Simulation summary

Task: estimate the r2SCAN result for H trapped at a vacancy of N in TiTaN2 [I41/amd] (H next to 3 Ti and 3 Ta) (remark: the real crystal is probably full of vacancies, unlike this ideal one).
Answer: shortest H-Ti interatomic distance 2.02 Å, shortest H-Ta interatomic distance 2.03 Å and H–vacancy distance (vacancy on the nearest ideal N site) 0.03 Å